When polar o-ZrO2 with 6.25% of the cations replaced by Ga and 1.56% of the O sites left vacant as compensation (epitaxial constraint: polar phase (001), biaxial strain -2%, orientation of lowest energy for this phase, 1 SQS, Zr30Ga2O63) is calculated with r2SCAN meta-GGA (remark: not checked against measurements), the theoretical band gap Eg (counting any defect levels) is 4.0 eV.
When wurtzite ZnO(0001) sandwiched between short-circuited Zr(0001) electrodes (8 cation planes thick, hcp Zr strained to fit the film, single domain, planes counted from the interface that the polarization points away from) is calculated with r²SCAN+rVV10 (remark: not checked against measurements; an interface reacted), the mean Bader charge per cation in cation plane 1 is 0.30 e, the mean Bader charge per cation in cation plane 2 is 1.26 e, the mean Bader charge per cation in cation plane 3 is 1.27 e, the mean Bader charge per cation in cation plane 4 is 1.27 e, the mean Bader charge per cation in cation plane 5 is 1.26 e and the mean Bader charge per cation in cation plane 6 is 1.27 e.
We ran HSE06 ΔSCF on r²SCAN+rVV10 geometries on a C atom (in C2H6Al; bonded to 3 H and Al; C-Al 1.96 Å) of reacted AlMe3 (split into C2H6Al (on O) and CH3 (on Zn)) on (0001)-oriented wurtzite-phase ZnO, surface-hydroxylated to 5.6 bridging OH groups/nm² (at a coverage of 0.92/nm²) (remark: its lab check passed, but had no case like this; the slab has an unscreened polarization field; the slab's own field lowers the top's lines by roughly 0.2 eV against the substrate's; other products may be lower) and found that its C 1s binding energy (referenced to the vacuum level of the adsorbate-free surface, calibrated to one measured line) is 286.42 eV.
We ran r2SCAN meta-GGA on an O atom (bonded to 4 Zn; 2.38 Å from the defect) at an O vacancy (charge +2; the missing O was bonded to 1 Ga and 3 Zn; nearest metals Zn at 1.8 Å, Zn at 2.1 Å, Zn at 2.3 Å, Ga at 2.5 Å and Zn at 3.2 Å) in amorphous Ga-Zn oxide (Ga:Zn = 1:5) (remark: not checked against measurements; a learned potential made the glass; without the cell's charged background, about 0.2 eV higher per unit of positive charge; with the core hole its sign may differ) and found that its initial-state O 1s binding energy relative to the average for oxygen in the defect-free film is 0.56 eV and its initial-state O 1s core-level shift (CLS) from the same atom's binding energy in the pristine structure is 0.65 eV.
When a surface Pt atom (bonded to 9 Pt, and to 2 C of the adsorbate; 0.1 Å above the adsorbate-free surface's top heavy atom; one of 2 alike) beside intact adsorbed pyridine on clean (111) surface of platinum (at a coverage of 0.94/nm²) is calculated with r²SCAN+rVV10, the smallest bond length d(Pt–Pt) is 2.70 Å, the longest Pt–Pt bond length is 3.07 Å, the d_min(Pt_surf–C_ads) is 2.19 Å and the longest Pt–C(ads) bond length is 2.20 Å.
When the reaction MoF5* + Si* -> MoF4* + SiF* on silicon-terminated tetragonal MoSi2(112) precovered with 16.9 Si/nm² (simulation cell of 1.24 nm² in the surface plane) is calculated with harmonic transition-state theory on optB88-vdW//rev-vdW-DF2 (remark: the same calculation in rev-vdW-DF2 missed its lab check on clean surfaces' barriers; the surface itself rearranges; the layer rearranges into a lower form than its reference; an adsorbed state may be short-lived; a ligand has nearly left the adsorbed molecule; the layer has a lower arrangement that the search missed; may be too fast, as any rise to the separated fragments isn't counted), the log10 of the forward reaction rate per site in s⁻¹ at unit coverages and 200 °C is 6.1, the log10 of the forward reaction rate per site in s⁻¹ at unit coverages and 300 °C is 7.2 and the log10 of the forward reaction rate per site in s⁻¹ at unit coverages and 400 °C is 8.0.
When cleavage through a sheet of Ru on Cu sites in the (111) plane of Cu (space group Fm-3m) (18.09 Ru per nm² or 1 per primitive cell of the plane, neutral cell, cut between atomic planes 2.06 Å apart) is calculated with r2SCAN meta-GGA (remark: not checked against measurements), the Griffith work of fracture after relaxation (both fracture surfaces together) is 3.66 J m-2.
We ran LAK on r²SCAN geometries on a Ga atom (with a share of the trapped electrons; neighbours O at 1.87, 1.91 and 1.91 Å; nearest metal Ga at 2.52 Å; 2.47 Å from the defect) at interstitial H (charge -1; as a hydroxyl; nearest metals Zn at 2.3 Å, Ga at 2.5 Å, Ga at 3.1 Å, Zn at 3.4 Å and Ga at 3.4 Å) in amorphous gallium-zinc oxide (2:1 Ga:Zn) (remark: such values missed their lab check; a learned potential made the glass; metals trap two of the electrons) and found that its gallium-71 quadrupolar coupling C_Q is -18.2 MHz and its electric-field-gradient (EFG) asymmetry η is 0.55.
We ran TASK on the N_O defect near the interface of SiO2 with the polar faces of Al0.25Ga0.75N (1.3 Å into amorphous SiO2 from interface 1 (metal-polar Al0.25Ga0.75N(0001)/SiO2), site bonded to 1 Ga and 2 Si) (remark: one site in one model; one charge is only metastable; the same calculation in HSE06 missed its lab check) and found that its ε(+1/0) − E_VBM, Al0.25Ga0.75N is -0.67 eV.
When Bi diffusion via vacancies in cubic ZrC (space group No. 225) (C-site substitutional–vacancy pair, vacancy also on the C site) is calculated with optB86b-vdW on r²SCAN geometries (remark: not checked against measurements), the Eb(solute–vacancy), with Eb > 0 for attraction is 0.22 eV.
When CH2OH adsorbed on Si-terminated ZrSi2(021) (axes c < a < b) is calculated with rev-vdW-DF2 (remark: this method missed its lab check), the formation energy taking CH4(g), H2O(g) and H2(g) as reference states is 0.30 eV.
We ran LC-ωPBE-D3(BJ)/SMD//B3LYP-D4 on the aqueous cleavage of the Si-O bond of Si(OSi(OH)3)2F-OSi(OH)3 (a cluster model of SiO2) by water (helped by H3PO4) (3 extra explicit H2O, [etchant] = 1 M, associative pathway) (remark: this method missed its lab check) and found that its G(product complex) − G(separated reactants) at 25 °C is 33.3 kJ/mol.
When an In atom (neighbours O at 2.02, 2.14, 2.16, 2.21 and 2.25 Å; nearest metal Ga at 3.27 Å) in amorphous mixed oxide of indium, gallium and zinc in the atomic proportions 1:2:1 (pristine, quenched model 6) is calculated with HSE06 ΔSCF on r²SCAN geometries (remark: not checked against measurements; a learned potential made the glass), the In 3d BE shift vs. mean In BE of the defect-free film is 0.02 eV.
We ran r²SCAN+rVV10 on a Ti atom (in C9H21O3Ti; bonded to 3 O, and to 3 O of the surface) of the adsorbed product of the step O-H* + Ti(OiPr)4 → O-Ti(OiPr)3* + iPrOH on chlorinated alpha-Al2O3 (0001) with 5.1 terminal Cl per nm² plus 5.1 bridging OH per nm² (at a coverage of 0.73/nm²) (remark: the product may have lower forms) and found that its d_min(Ti–O) is 1.75 Å, its d_max(Ti–O) is 1.95 Å, its d_min(Ti_ads–O_surf) is 2.08 Å, its longest adsorbate–surface Ti–O bond is 2.23 Å and its vertical distance above the highest heavy atom of the adsorbate-free surface is -1.0 Å.
We ran r2SCAN meta-GGA on B-doped diamond (Fd-3m) with [B] = 5.5×10²¹ cm⁻³ (3.12 at.% on C sites) (periodic dopants in the neutral charge state, lattice vectors of the r2SCAN-relaxed undoped host) (remark: the same calculation in HSE06 missed its lab check) and found that its SOC-induced change in optical effective mass (undoped host, rigid bands, same hole concentration) is 0.0 %.
We ran RPBE + defect scattering theory on an O–vacancy defect pair (O_{i}–v_{Al}) in cubic Al3Lu (space group No. 221) (in a hole beside the vacant site) (remark: not checked against measurements; another form may be the real one) and found that its residual resistivity per atomic percent in the dilute limit is 18.4 μΩ cm per at.%.
When cleavage along the (100) plane of cubic V (space group No. 229) (cleaved between atomic layers spaced 1.49 Å apart) is calculated with r2SCAN meta-GGA (remark: r2SCAN probably overstates the clean faces' magnetism), the maximum local magnetic moment at a rigid opening of 1.9 Å is 1.17 μB, the maximum local magnetic moment at a rigid opening of 2.6 Å is 1.31 μB, the maximum local magnetic moment at a rigid opening of 3.6 Å is 1.42 μB and the largest local moment μ_max in the unrelaxed, widely separated halves is 1.44 μB.
When N on O's site next to Ti on Hf's site in HfZrO4 (space group Pc) (polar orthorhombic phase, Hf and Zr in alternate (001) planes, charge 0, spin 1/2, on the O site with 2 Hf and 1 Zr at a mean 2.11 Å, about C1 symmetry, nucleus: Ti with 1 N at 1.94 Å and 6 O at 2.02 to 2.32 Å, part of the defect, 1.94 Å from the atom with the most spin) is calculated with HSE06 hybrid DFT (remark: transition-metal guests' couplings missed their lab check; this charge is never the stable one), the ⁴⁷Ti isotropic hyperfine coupling constant is 4.56 MHz and the dipolar hyperfine constant T for ⁴⁷Ti (A∥ = a_iso + 2T) is -0.37 MHz.
When H2O/Ru(10-15) precovered with p-cymene at a density of 0.6 nm⁻² (1.69 nm² cell, cymene: p-cymene) is calculated with r²SCAN+rVV10//rev-vdW-DF2 (remark: the same calculation in rev-vdW-DF2 missed its lab check on clean surfaces; the search may have missed a lower arrangement of the layer; the clean surface's cell may differ in width), the adsorption energy difference from the bare surface (positive if weaker) is 0.06 eV.
We ran RPBE//r²SCAN+rVV10 on the removal of one surface atom as H2O(g) on fluorinated HfO2(-111) (monoclinic, rearranged, with F) + 6.1 adsorbed HF per nm² (lateral cell area of 1.31 nm²) (remark: not checked against measurements; a rebuilt layer, which a real surface needn't reach; an upper bound) and found that its E_rem, lowest value among the sites found, any ligands sourced from the surface is 0.75 eV.
When an extra Ag atom in amorphous ZrSiO4 (charge +1, mean over cells) is calculated with r²SCAN+rVV10 on r²SCAN geometries (remark: not checked against measurements; a learned potential made the glass), the ΔE‡ for 10 Å migration from the lowest-energy site is 1.60 eV.
When a Cd–F defect pair (Cd_{Ga}–F_{N}) in wurtzite GaN (charge 0, spin 1/2, about C1 symmetry, nucleus: N with 4 Ga at 1.93 to 1.95 Å, 1.94 Å from the atom with the most spin, the lower in isotropic coupling's size of 2 such) is calculated with HSE06 hybrid DFT (remark: this charge is never the stable one), the spin-up minus spin-down p occupation in the atom's PAW sphere is 0.039 electrons.
We ran HSE06-D3(BJ)//r²SCAN+rVV10 on the reaction La(OiPr)* + 2 Cl* → La vacancy + LaCl2(OiPr)(g) at a top La atom (originally bonded to 8 Cl) on (10-10) surface of LaCl3 (lateral cell area of 1.96 nm²) (remark: not checked against measurements) and found that its ΔE_des of the etch product is 5.10 eV.
When an Al atom (in C3H7AlO; bonded to O, and to 3 O of the surface) of the adsorbed product of the step O-H* + O-AlMe(OiPr)* → (O)2Al(OiPr)* + CH4 (earlier: AlMe2(OiPr) monomer binds at O-H and loses Me as CH4) on amorphous InGaZnO4 surface at a coverage of 6.9 OH per nm² (at a coverage of 0.86/nm²) is calculated with HSE06 ΔSCF on r²SCAN+rVV10 geometries (remark: not checked against measurements; one small patch, and a learned potential made the glass; the surface is metastable, as it has a lower form; the product may have lower forms), the Al 2p3/2 core-level shift relative to Al bonded to O and 2 C in gas-phase AlMe2(OiPr) is -0.45 eV.
When polar o-Hf0.5Zr0.5O2 with 3.12% of the cations replaced by Be and 1.56% of the O sites left vacant as compensation ((001) layer under equibiaxial strain of 0%, one Zr16Hf15BeO63 special quasi-random cell, domain-wall-free switching through Pbcm with oxygen displaced across the cation layers) is calculated with r2SCAN meta-GGA (remark: the same calculation in r2SCAN+rVV10 missed its lab check; real films switch at far lower fields), the intrinsic Ec from the steepest slope of the path (forward) is 15.6 MV/cm and the intrinsic switching field from the maximum slope of the energy path, backward is 15.6 MV/cm.
When polar o-HfO2 with 6.25% of the cations replaced by Er and 1.56% of the O sites left vacant as compensation ((001) layer under equibiaxial strain of -2%, one Hf30Er2O63 special quasi-random cell, domain-wall-free switching through Pbcm with oxygen displaced across the cation layers) is calculated with r²SCAN+rVV10, the mean anion–cation relative displacement is 0.695 Å and the effective charge per anion over the polarization reversal path is -1.98 e.
We ran r2SCAN meta-GGA on a Ga–N defect pair (Ga_{Al}–N_{i}) in wurtzite AlN (space group No. 186) (C1-symmetric defect with net charge +3) (remark: the structure may be metastable in r2SCAN) and found that its bond length r(N–N) in the defect center is 1.126 Å and its net μ_spin is 0 μB.
We ran rev-vdW-DF2//r²SCAN+rVV10 on the removal of one surface atom as SiCl4(g) on 4H-SiC(000-1), with one H on each top C atom, after replacing 6.1 H per nm² by Cl (0.98 nm² cell) (remark: not checked against measurements; an upper bound; on the hexagonally stacked one of this polytype's two terraces) and found that its E_rem, lowest value among the sites found, any ligands sourced from the surface is 3.44 eV.
We ran r2SCAN meta-GGA on Si at the Σ11 (113) symmetric tilt grain boundary about [1-10] in bcc W (area per solute atom of 1.00 nm²) (remark: only its sign was checked against measurements) and found that its ΔW_sep per solute atom (Rice-Wang), solute at the most stable site of either fracture surface, negative for embrittlement is -0.90 eV and its work of separation with solute minus that without, per area (solute at the most stable site of either fracture surface) is -0.14 J m-2.
When one impact of a neutral 25 eV Ar atom on α-quartz SiO2(0001) with 9.7 geminal silanols per nm² plus 5.6 HCl per nm² (0° incidence (along the normal), aimed 0.1 Å from the top Si atom, passing an Cl 0.6 Å above the top at 1.22 Å and an Si 1.1 Å below the top at 0.10 Å, slab temperature 0 K, depths from the uppermost host atom, positive into the slab) is calculated with r²SCAN molecular dynamics (remark: the total energy wasn't well conserved; one trajectory, not a mean), the slab KE at t = 35.9 fs is 10.18 eV, the slab KE at t = 47.9 fs is 12.85 eV, the slab KE at t = 94.4 fs is 8.68 eV, the slab KE at t = 170.9 fs is 9.59 eV, the slab KE at t = 212 fs is 8.24 eV and the slab KE at t = 289.3 fs is 6.36 eV.
We ran DFT (PBEsol) on polar orthorhombic (Pca2_1) Hf0.5Zr0.5O2, Gd on 6.25% of cation sites, Ti on 3.12% of cation sites, compensating O vacancies on 1.56% of O sites (fully relaxed, one Zr15Hf14Gd2TiO63 special quasirandom structure (SQS), single-domain, x_1 along the long axis and x_3 along P, with P referenced to fluorite) (remark: not checked against measurements; functionals disagree widely) and found that its d33,f with in-plane substrate clamping, along c is -3.17 pm/V.
When an O atom (bonded to 2 In and 2 Ga; to 1 In and 2 Ga without the defect; 2.90 Å from the defect) at interstitial H (charge -1; as a hydroxyl; nearest metals Ga at 2.4 Å, Ga at 2.6 Å, Ga at 2.6 Å, In at 2.7 Å and In at 3.4 Å) in amorphous indium-gallium oxide (1:1 In:Ga) is calculated with r2SCAN meta-GGA (remark: such values missed their lab check; a learned potential made the glass; metals trap two of the electrons, and in HSE06 such forms are almost never as stable as charge +1), the electric quadrupole coupling constant C_Q of the O-17 nucleus is -3.28 MHz and the electric-field-gradient (EFG) asymmetry η is 0.65.